Within TPSS, Ti₅Ni₃ (P4/mmm) (+2.4% biaxial strain in the (001) plane) is found to have a DOS within ~0.2 eV of EF of 1.082 states/eV per atom.
PdAu (R3̄m) (+3% biaxial strain in the (11-20) plane) was studied in DFT (PBEsol), where its volume equals 16.2 Å³/atom.
Within DFT (PBEsol), ZrMoSi (P6̄2m) is found to have an incompressibility of 188 GPa.
PtSCl2 (P-1) (-1.2% biaxial strain in the (100) plane) was studied in rev-vdW-DF2, where its calculated E_gap equals 1.65 eV.
HfCo₂Sn (P4₂/mmc) was studied in PET-OMat-S (machine-learned potential), where its enthalpy of formation equals -0.25 eV per atom.
CsHTe (P2₁/m) was studied in HISS, where its calculated direct band gap equals 3.689 eV and its hole conductivity effective mass (directional harmonic mean) equals 0.870 m_0.
Within r2SCAN meta-GGA, Mg3Hg2STe4 (R3m) is found to have a volume of 32.2 Å³/atom.
Within TASK, W₂Ta₃Ni (Cm) is found to have a DOS within ~0.2 eV of EF of 0.711 states/eV per atom.
Within r2SCAN meta-GGA, Ag3PSe4 (Pmn21) (+1.5% biaxial strain in the (001) plane) is found to have a unit cell dimension a of 8.072 Å, a lattice parameter b of 7.447 Å, a c of 6.582 Å, a density of 5.628 g/cm^3, an average nearest-neighbor distance of 2.382 Å and a shortest Se nearest-neighbour distance of 2.223 Å.
CaCePd₂As₂ (Pmma) was studied in OFR2, where its net magnetic moment μ equals 0.09 Bohr magnetons per atom.
Within v2-sregTM, 1T-MoS₂ is found to have a DOS within ~0.2 eV of EF of 0.424 states/eV per atom and an average Fermi velocity of 3.833 10⁵ m/s.
Mn₃NiS₆ (R3̄) was studied in PET-OMat-S (machine-learned potential), where its minimum optical phonon frequency ω_min at the Γ point (imaginary modes negative) equals 108.5 cm^-1.
Within MACE-MPA-0 (machine-learned potential), MnRh₂Al₄ (P4/mmm) is found to have an incompressibility of 143 GPa.
Within DFT (PBEsol), WNi₈ (I4/mmm) (+2.4% uniaxial strain along [100], other dimensions held) is found to have a DOS within ~0.2 eV of EF of 1.248 states/eV per atom, a total energy per atom referenced to zero strain of 7.637 meV atom⁻¹ and an axial stress under uniaxial loading (tensile positive) of 8.892 GPa.
L21 Ni₂CuSn (+3% uniaxial strain along [110], other dimensions held) was studied in optB88-vdW, where its DOS within ~0.2 eV of EF equals 0.598 states/eV per atom, its average Fermi velocity equals 5.702 10⁵ m/s, its total energy per atom referenced to zero strain equals 8.982 meV atom⁻¹ and its axial stress under uniaxial loading (tensile positive) equals 6.366 GPa.
Within DFT-LDA, C₇H₃ClN₂O₂ (P1̄) (at 3 GPa) is found to have a calculated direct band gap of 2.402 eV.